compound & case & theory & remark & result \\
\hline
rutile-structured TiO$_{2}$ with 2 boron substituted for titanium and 1 missing oxygen atom per 8 formula units & configuration: lowest energy found, geometry: stress-free, space group: P1, axes: ideal rutile with a ≤ b, single domain, 0 K, fixed strain & PBEsol & the same calculation in r2SCAN+rVV10 missed its lab check; the rutile cell is probably only metastable; the cell is polar, so this may be a frozen ferroelectric's response; undoped rutile TiO2 comes out much too soft & mean static dielectric constant ε$_{0}$ 34.3; static relative permittivity along the a axis 30.6; static relative permittivity along the b axis 30.1; c-axis static dielectric constant 42.1 \\
t-HfO$_{2}$ (space group P42/nmc) co-doped with 6.25% Gd and 3.12% Si on cation sites plus 1.56% compensating V_O per O site & no applied stress, one SQS realization with cell contents Hf$_{29}$Gd$_{2}$SiO$_{63}$ & r2SCAN & the same calculation in r2SCAN+rVV10 missed its lab check; the tetragonal cell is distorted, and is tetragonal only on average; the cell is held, and may deform if free & ε$_{r}$^S (static, mean) 31.4; ε$_{min}$^S (static, smallest principal value) 21.9; intermediate principal value of the clamped static dielectric tensor 32.6; highest principal static relative permittivity at constant strain 39.8 \\
TiO$_{2}$ (rutile) & (111) film at 50% of the full misfit strain on RhO$_{2}$, space group C2/m, ideal rutile axes with a ≤ b, single domain, T = 0 K, constant strain & r2SCAN+rVV10 with PBEsol's Born charges and ε∞ & this method missed its lab check; its symmetry isn't settled; undoped rutile TiO2 comes out much too soft & mean static dielectric constant ε$_{0}$ 252; static ε$_{r}$ perpendicular to the film surface 303; static relative permittivity along the a axis 195; static relative permittivity along the b axis 195; c-axis static dielectric constant 366 \\
Ca-substituted m-phase Hf$_{0.5}$Zr$_{0.5}$O$_{2}$ (P21/c) with a Ca cation fraction of 3.12% and a compensating O-vacancy fraction of 1.56% & no applied stress, one SQS realization with cell contents Zr$_{16}$Hf$_{15}$CaO$_{63}$ & r2SCAN+rVV10 & - & ε$_{r}$^S (static, mean) 18.3; ε$_{min}$^S (static, smallest principal value) 15.2; intermediate principal value of the clamped static dielectric tensor 19.2; highest principal static relative permittivity at constant strain 20.5 \\
monoclinic HfO$_{2}$ of space group P21/c doped with La (3.12% of cation sites) and Sc (3.12% of cation sites), compensated by vacancies on 1.56% of O sites & no applied stress, one SQS realization with cell contents Hf$_{30}$LaScO$_{63}$ & LDA & - & ε$_{r}$^S (static, mean) 17.8; ε$_{min}$^S (static, smallest principal value) 14.9; intermediate principal value of the clamped static dielectric tensor 18.6; highest principal static relative permittivity at constant strain 20.0 \\
tetragonal ZrO$_{2}$:Sc,V (P42/nmc, 9.38% Sc and 9.38% V relative to all cations) & no applied stress, one SQS realization with cell contents Zr$_{26}$Sc$_{3}$V$_{3}$O$_{64}$ & LDA & the same calculation in r2SCAN+rVV10 missed its lab check; the cell is held, and may deform if free & ε$_{r}$^S (static, mean) 38.9; ε$_{min}$^S (static, smallest principal value) 22.4; intermediate principal value of the clamped static dielectric tensor 43.9; highest principal static relative permittivity at constant strain 50.4 \\
(Al, Ta) co-doped monoclinic ZrO$_{2}$ (P21/c) with 6.25% Al and 6.25% Ta on the cation sites & no applied stress, one SQS realization with cell contents Zr$_{28}$Al$_{2}$Ta$_{2}$O$_{64}$ & r2SCAN+rVV10 & - & ε$_{r}$^S (static, mean) 19.9; ε$_{min}$^S (static, smallest principal value) 16.5; intermediate principal value of the clamped static dielectric tensor 20.8; highest principal static relative permittivity at constant strain 22.5 \\
monoclinic (P21/c) ZrO$_{2}$ with Ta on 12.5% of cation sites and N on 6.25% of anion sites & no applied stress, one SQS realization with cell contents Zr$_{28}$Ta$_{4}$O$_{60}$N$_{4}$ & r2SCAN & - & ε$_{r}$^S (static, mean) 21.5; ε$_{min}$^S (static, smallest principal value) 17.3; intermediate principal value of the clamped static dielectric tensor 23.1; highest principal static relative permittivity at constant strain 23.9 \\
SrTiO$_{3}$ with the perovskite structure & (001)-oriented film under -1% biaxial strain, space group I4cm, pseudocubic axes with a ≤ b, single domain, 0 K, constant strain & PBEsol & the same calculation in r2SCAN+rVV10 missed its lab check; functionals disagree over twofold along one direction; functionals disagree on how polar it is; the cell is polar, so this may be a frozen ferroelectric's response; omits the quantum motion that keeps real SrTiO3 non-polar & mean static dielectric constant ε$_{0}$ 296; static ε$_{r}$ perpendicular to the film surface 98.2; static relative permittivity along the a axis 390; static relative permittivity along the b axis 401; c-axis static dielectric constant 98.2 \\
rutile TiO2 with 2 Sc for Ti and 1 O vacancy in 8 formula units & lowest arrangement found, (110) film at -2% biaxial strain, space group Imm2, the ideal rutile cell's axes a ≤ b, single domain at 0 K and fixed strain & LDA & the same calculation in r2SCAN+rVV10 missed its lab check; for one orientation of the dopants; undoped rutile TiO2 comes out much too soft & mean static dielectric constant ε$_{0}$ 27.5; static ε$_{r}$ perpendicular to the film surface 17.8; static relative permittivity along the a axis 25.6; static relative permittivity along the b axis 25.6; c-axis static dielectric constant 31.4 \\
Gd-substituted m-phase ZrO$_{2}$ (P21/c) with a Gd cation fraction of 6.25% and a compensating O-vacancy fraction of 1.56% & epitaxially strained to the (001) plane of the polar phase at -2% biaxial strain, in its own lowest-energy orientation, single Zr$_{30}$Gd$_{2}$O$_{63}$ SQS & r2SCAN+rVV10 & not checked against measurements & ε$_{r}$^S (static, mean) 18.6; out-of-plane static dielectric constant (constant strain, long axis parallel to the film normal, twofold axis perpendicular to it) 16.1; mean electronic dielectric constant 4.83; ε$_{min}$^S (static, smallest principal value) 15.9; intermediate principal value of the clamped static dielectric tensor 19.3; highest principal static relative permittivity at constant strain 20.4 \\
tetragonal (P42/nmc) ZrO2 & clamped to the polar phase's (011) plane at +1% biaxial strain, in its own lowest orientation & LDA & the same calculation in r2SCAN+rVV10 missed its lab check; functionals disagree widely & ε$_{r}$^S (static, mean) 57.7; clamped out-of-plane static dielectric constant with the c axis lying in the film plane 52.9; ε$_{min}$^S (static, smallest principal value) 19.0; intermediate principal value of the clamped static dielectric tensor 52.9; highest principal static relative permittivity at constant strain 101.3 \\
cation-codoped polar orthorhombic Hf$_{0.5}$Zr$_{0.5}$O$_{2}$ containing Y (12.5% of cation sites) and W (6.25% of cation sites) & no applied stress, one SQS realization with cell contents Hf$_{13}$Zr$_{13}$Y$_{4}$W$_{2}$O$_{64}$ & HSE06 & - & ε$_{r}$^S (static, mean) 24.6; clamped static relative permittivity along a (long axis) 20.0; strain-clamped static dielectric constant ε$_{bb}$ 27.7; static dielectric constant parallel to the polarization axis c at constant strain 26.1 \\
polar orthorhombic (Pca21) Hf0.5Zr0.5O2 with Ca on 3.12% of the cation sites and compensating vacancies on 1.56% of the O sites & (111) film at -1% biaxial strain, one quasi-random Zr16Hf15CaO63 cell & r2SCAN+rVV10 & not checked against measurements & ε$_{r}$^S (static, mean) 22.5; clamped out-of-plane dielectric constant of the film (static) 23.4; mean electronic dielectric constant 4.84; clamped static relative permittivity along a (long axis) 19.5; strain-clamped static dielectric constant ε$_{bb}$ 23.5; static dielectric constant parallel to the polarization axis c at constant strain 24.4 \\
BaSnO$_{3}$ with the perovskite structure & (001) film at +3% biaxial strain, space group Fmmm, pseudocubic axes a ≤ b, single domain at 0 K and fixed strain & LDA & not checked against measurements; its symmetry isn't settled; the gap is narrow, which makes responses unsure & mean static dielectric constant ε$_{0}$ 23.4; static ε$_{r}$ perpendicular to the film surface 18.1; static relative permittivity along the a axis 25.4; static relative permittivity along the b axis 26.8; c-axis static dielectric constant 18.1 \\
tetragonal (P42/nmc) ZrO2 with Ti on 12.5% of the cation sites & clamped to the polar phase's (111) plane at 0% biaxial strain, in its own lowest orientation, one quasi-random Zr28Ti4O64 cell & LDA & the same calculation in r2SCAN+rVV10 missed its lab check & ε$_{r}$^S (static, mean) 49.1; static permittivity normal to the film at fixed strain, with its fourfold axis at about 55° to the film's normal 46.8; ε$_{min}$^S (static, smallest principal value) 21.0; intermediate principal value of the clamped static dielectric tensor 60.2; highest principal static relative permittivity at constant strain 66.1 \\
Pb-substituted Ruddlesden-Popper Sr$_{2}$TiO$_{4}$ (4 Pb on Sr sites per 4 f.u.) & lowest arrangement found, stress-free, space group P21/m, the ideal Ruddlesden-Popper cell's axes a ≤ b, single domain at 0 K and fixed strain & PBEsol & the same calculation in r2SCAN+rVV10 missed its lab check & mean static dielectric constant ε$_{0}$ 37.4; static relative permittivity along the a axis 60.6; static relative permittivity along the b axis 25.0; c-axis static dielectric constant 26.7 \\
monoclinic ZrO$_{2}$ of space group P21/c doped with La (12.5% of cation sites) and Ti (6.25% of cation sites), compensated by vacancies on 3.12% of O sites & no applied stress, one SQS realization with cell contents Zr$_{26}$La$_{4}$Ti$_{2}$O$_{62}$ & r2SCAN+rVV10 & - & ε$_{r}$^S (static, mean) 23.1; ε$_{min}$^S (static, smallest principal value) 18.7; intermediate principal value of the clamped static dielectric tensor 24.5; highest principal static relative permittivity at constant strain 26.0 \\
a (100) superlattice of anatase TiO2 and SnO2 & 1 and 1 cation planes in turn, stress-free, space group Pmma, the ideal anatase cell's axes, single domain at 0 K and fixed strain & r2SCAN+rVV10 with PBEsol's Born charges and ε∞ & this method missed its lab check & mean static dielectric constant ε$_{0}$ 50.7; static permittivity ε$_{⊥}$ perpendicular to the layers 64.8; static relative permittivity along the a axis 64.8; static relative permittivity along the b axis 73.8; c-axis static dielectric constant 13.6 \\
HfO$_{2}$ in the polar orthorhombic Pca2_1 structure with La replacing 6.25% of the cations and O vacancies on 1.56% (compensating) and 3.12% (uncompensated) of the O sites & no applied stress, one SQS realization with cell contents Hf$_{30}$La$_{2}$O$_{61}$ & HSE06 & not checked against measurements & ε$_{r}$^S (static, mean) 22.2; mean electronic dielectric constant 4.75; clamped static relative permittivity along a (long axis) 19.2; strain-clamped static dielectric constant ε$_{bb}$ 23.5; static dielectric constant parallel to the polarization axis c at constant strain 24.0 \\
Si-substituted Hf$_{0.5}$Zr$_{0.5}$O$_{2}$ (monoclinic, P21/c) with a Si cation fraction of 6.25% & epitaxially strained to the (111) plane of the polar phase at +3% biaxial strain, in its own lowest-energy orientation, single Hf$_{15}$Zr$_{15}$Si$_{2}$O$_{64}$ SQS & LDA & not checked against measurements & ε$_{r}$^S (static, mean) 19.6; out-of-plane static permittivity at fixed strain, long axis about 55° and twofold axis about 55° from the film normal, with the normal inside the obtuse monoclinic angle 19.6; mean electronic dielectric constant 5.17; ε$_{min}$^S (static, smallest principal value) 16.0; intermediate principal value of the clamped static dielectric tensor 20.7; highest principal static relative permittivity at constant strain 22.2 \\
monoclinic (P21/c) ZrO2 with Zn on 3.12% of the cation sites and Mo on 3.12% of the cation sites & stress-free, one quasi-random Zr30ZnMoO64 cell & PBEsol & - & ε$_{r}$^S (static, mean) 21.7; ε$_{min}$^S (static, smallest principal value) 17.8; intermediate principal value of the clamped static dielectric tensor 22.7; highest principal static relative permittivity at constant strain 24.7 \\
monoclinic (P21/c) ZrO2 with Zn on 9.38% of the cation sites and compensating vacancies on 4.69% of the O sites & stress-free, one quasi-random Zr29Zn3O61 cell & r2SCAN & - & ε$_{r}$^S (static, mean) 19.8; ε$_{min}$^S (static, smallest principal value) 17.3; intermediate principal value of the clamped static dielectric tensor 20.9; highest principal static relative permittivity at constant strain 21.3 \\
t-Hf$_{0.5}$Zr$_{0.5}$O$_{2}$ (space group P42/nmc) co-doped with 12.5% La and 6.25% Ge on cation sites plus 3.12% compensating V_O per O site & no applied stress, one SQS realization with cell contents Hf$_{13}$Zr$_{13}$La$_{4}$Ge$_{2}$O$_{62}$ & PBEsol & the same calculation in r2SCAN+rVV10 missed its lab check; the tetragonal cell is distorted, and is tetragonal only on average; linear only in small fields & ε$_{r}$^S (static, mean) 37.5; ε$_{min}$^S (static, smallest principal value) 26.1; intermediate principal value of the clamped static dielectric tensor 34.6; highest principal static relative permittivity at constant strain 51.8 \\
Ge-substituted ZrO$_{2}$ (monoclinic, P21/c) with a Ge cation fraction of 3.12% & no applied stress, one SQS realization with cell contents Zr$_{31}$GeO$_{64}$ & LDA & - & ε$_{r}$^S (static, mean) 19.5; ε$_{min}$^S (static, smallest principal value) 16.1; intermediate principal value of the clamped static dielectric tensor 20.1; highest principal static relative permittivity at constant strain 22.2 \\
tetragonal (P42/nmc) Hf0.5Zr0.5O2 with Y on 6.25% of the cation sites, Ti on 3.12% of the cation sites and compensating vacancies on 1.56% of the O sites & stress-free, one quasi-random Zr15Hf14Y2TiO63 cell & r2SCAN & the same calculation in r2SCAN+rVV10 missed its lab check & ε$_{r}$^S (static, mean) 44.6; ε$_{min}$^S (static, smallest principal value) 20.9; intermediate principal value of the clamped static dielectric tensor 53.0; highest principal static relative permittivity at constant strain 59.8 \\
monoclinic P21/c HfO$_{2}$ with 6.25% of the cation sites substituted by W and 3.12% left vacant for charge compensation & no applied stress, one SQS realization with cell contents Hf$_{29}$W$_{2}$O$_{64}$ & r2SCAN & - & ε$_{r}$^S (static, mean) 18.5; ε$_{min}$^S (static, smallest principal value) 15.9; intermediate principal value of the clamped static dielectric tensor 19.3; highest principal static relative permittivity at constant strain 20.2 \\
tetragonal ZrO$_{2}$:Al,V (P42/nmc, 9.38% Al and 9.38% V relative to all cations) & no applied stress, one SQS realization with cell contents Zr$_{26}$Al$_{3}$V$_{3}$O$_{64}$ & r2SCAN & the same calculation in r2SCAN+rVV10 missed its lab check; the tetragonal cell is distorted, and is tetragonal only on average; the cell is held, and may deform if free; linear only in small fields & ε$_{r}$^S (static, mean) 34.5; ε$_{min}$^S (static, smallest principal value) 19.7; intermediate principal value of the clamped static dielectric tensor 39.2; highest principal static relative permittivity at constant strain 44.5 \\
La-doped polar orthorhombic HfO$_{2}$ (Pca2₁) with La on 6.25% of cation sites and charge-compensating vacancies on 1.56% of O sites & film orientation (111), -1% biaxial strain, Hf$_{30}$La$_{2}$O$_{63}$ simulation cell, one quasi-random structure & r2SCAN+rVV10 & not checked against measurements & ε$_{r}$^S (static, mean) 21.4; clamped out-of-plane dielectric constant of the film (static) 22.5; mean electronic dielectric constant 4.72; clamped static relative permittivity along a (long axis) 19.5; strain-clamped static dielectric constant ε$_{bb}$ 22.4; static dielectric constant parallel to the polarization axis c at constant strain 22.3 \\
P42/nmc tetragonal ZrO$_{2}$, Sr on 6.25% of cation sites, compensating O vacancies on 3.12% of O sites & epitaxially strained to the (001) plane of the polar phase at -2% biaxial strain, in its own lowest-energy orientation, single Zr$_{30}$Sr$_{2}$O$_{62}$ SQS & PBEsol & the same calculation in r2SCAN+rVV10 missed its lab check & ε$_{r}$^S (static, mean) 41.5; clamped out-of-plane static dielectric constant with the c axis lying in the film plane 55.1; ε$_{min}$^S (static, smallest principal value) 24.3; intermediate principal value of the clamped static dielectric tensor 38.5; highest principal static relative permittivity at constant strain 61.9 \\
Ca-substituted m-phase HfO$_{2}$ (P21/c) with a Ca cation fraction of 3.12% and a compensating O-vacancy fraction of 1.56% & epitaxially strained to the (001) plane of the polar phase at -3% biaxial strain, in its own lowest-energy orientation, single Hf$_{31}$CaO$_{63}$ SQS & PBEsol & not checked against measurements & ε$_{r}$^S (static, mean) 17.0; out-of-plane static dielectric constant (constant strain, long axis parallel to the film normal, twofold axis perpendicular to it) 14.9; mean electronic dielectric constant 4.95; ε$_{min}$^S (static, smallest principal value) 14.5; intermediate principal value of the clamped static dielectric tensor 17.8; highest principal static relative permittivity at constant strain 18.7 \\
P42/nmc tetragonal Hf$_{0.5}$Zr$_{0.5}$O$_{2}$, Lu on 6.25% of cation sites, compensating O vacancies on 1.56% of O sites & epitaxially strained to the (111) plane of the polar phase at -2% biaxial strain, in its own lowest-energy orientation, single Hf$_{15}$Zr$_{15}$Lu$_{2}$O$_{63}$ SQS & PBEsol & the same calculation in r2SCAN+rVV10 missed its lab check; the tetragonal cell is distorted, and is tetragonal only on average & ε$_{r}$^S (static, mean) 34.5; static permittivity normal to the film at fixed strain, with its fourfold axis at about 55° to the film's normal 37.5; ε$_{min}$^S (static, smallest principal value) 20.9; intermediate principal value of the clamped static dielectric tensor 38.0; highest principal static relative permittivity at constant strain 44.6 \\